At the optB86b-vdW level, a neutral Se-on-Tl antisite (8-fold site) in Tl2SiSe3 (P-1) (36-atom supercell, elemental reference states) (remark: doubtful: it includes the strain energy of another functional's geometry) shows a defect formation energy of 1.9 eV.
According to r2SCAN+D3(BJ)-ATM, a neutral Hf-on-Nb antisite in HfNb2B4 (Immm) (35-atom supercell, elemental reference states) has a defect formation energy of -0.1 eV.
At the DFT-HSE06 level, a neutral Ta monovacancy in lithium orthotantalate (C2/m) (48-atom supercell, elemental reference states) (remark: doubtful: it includes the strain energy of another functional's geometry) shows a defect formation energy of 18.6 eV.
At the DFT-r2SCAN level, a neutral O monovacancy (site 4 of 5) in La3Ti4O12 (Amm2) (38-atom supercell, elemental reference states) shows a defect formation energy of 6.5 eV.
According to DFT-HSE06, a neutral Se vacancy (site 2 of 2) in MgCdSe2 (Pmc21) (32-atom cell, from the pure elements) (remark: doubtful: it includes the strain energy of another functional's geometry) has a defect formation energy of 3.4 eV.
At the DFT-HSE06 level, a neutral Ti monovacancy in TiPd3 (I4/mmm) (32-atom host supercell, Pd-rich regime) (remark: doubtful: it includes the strain energy of another functional's geometry) shows a defect formation energy of 1.2 eV.
According to DFT-r2SCAN, a neutral N interstitial defect in Ag4Cu3 (R-3m) (28-atom host supercell, Cu-rich regime) has a defect formation energy of 1.0 eV.
According to OFR2, a neutral Pb monovacancy (site 2 of 2) in MgPb3S4 (R-3m) (32-atom supercell, elemental reference states) has a defect formation energy of 2.3 eV.
At the DFT-PBEsol level, a neutral Bi-on-Mg antisite (site 1 of 3) in Mg5Y6Bi (Immm) (24-atom supercell, elemental reference states) shows a defect formation energy of -1.4 eV.
According to PET-MAD-S 1.6 (machine-learned potential), a neutral Al-on-Sb antisite in Fr2AlSb2 (C2/c) (30-atom supercell, elemental reference states) has a defect formation energy of 1.3 eV.
According to MACE-MPA-0+D3(BJ) (machine-learned potential), a neutral Ge vacancy in BaAg2GeS4 (I222) (32-atom cell, from the pure elements) has a defect formation energy of 3.5 eV.
According to DFT-HSE06, a neutral Cr monovacancy in SrAgCrSe3 (P2_1/m) (24-atom supercell, elemental reference states) (remark: doubtful: it includes the strain energy of another functional's geometry) has a defect formation energy of 3.9 eV.
At the DFT-HSE06 level, a neutral Y monovacancy in LaYRu2Zn (Imm2) (30-atom supercell, elemental reference states) (remark: doubtful: it includes the strain energy of another functional's geometry) shows a defect formation energy of 3.0 eV.
At the DFT-PBEsol level, a neutral Co vacancy (4-fold site) in CeCo12B6 (R-3m) (38-atom cell, from the pure elements) shows a defect formation energy of 2.6 eV.
At the r2SCAN+D3(BJ)-ATM level, a neutral Ag interstitial in AgAlO2 (I-42d) (32-atom cell, from the pure elements) shows a defect formation energy of 3.5 eV.
According to DFT-r2SCAN, a neutral Ag monovacancy in Au2AgAl (P4/mmm) (32-atom supercell, elemental reference states) has a defect formation energy of 0.7 eV.